DFT results

* orthorhombic MoW2Ta3 (space group Cmmm): DFT-LDA density of states within about 0.4 eV of the Fermi energy 0.754 states/eV per atom
* trigonal ZnNiBa6 (space group P-31c): BEEF-vdW density of states within about 0.4 eV of the Fermi energy 1.238 states/eV per atom
* cubic Ga4Co4Fe4NbTa3 (space group P-43m), at 4 GPa: r2SCAN meta-GGA density of states within about 0.4 eV of the Fermi energy 0.471 states/eV per atom, electron spin polarization in an energy window around EF 74.11 %, maximum site-projected spin moment 0.701 μ_B
* monoclinic Bi4InAlSe8 (space group P2/m), under uniaxial strain of +2% in the [100] direction: DFT-LDA density of states within about 0.4 eV of the Fermi energy 0.383 states/eV per atom
* Mg2Ni10As3P (space group C2), +3% biaxial strain in the (010) plane, other dimensions held: r2SCAN meta-GGA density of states within about 0.4 eV of the Fermi energy 0.637 states/eV per atom, strain energy Es 23.63 meV per atom, mean biaxial stress (tension positive) 9.071 GPa
* orthorhombic PtFe3Hf4 (space group Pmmm), ferromagnetic configuration: r2SCAN meta-GGA density of states within about 0.4 eV of the Fermi energy 0.614 states/eV per atom, electron spin polarization in an energy window around EF 9.16 %, maximum site-projected spin moment 1.448 μ_B
* HfZr3Si8 (space group P-1): r2SCAN meta-GGA density of states within about 0.4 eV of the Fermi energy 0.252 states/eV per atom, energy relative to the ordered Cm structure 0.125 meV per atom
* W2V2S5Te3 (space group P3m1), on the lattice of W2Mo2S5Te3: r²SCAN+D3(BJ) density of states within about 0.4 eV of the Fermi energy 0.201 states/eV per atom, electron spin polarization in an energy window around EF -33.73 %, maximum site-projected spin moment 0.980 μ_B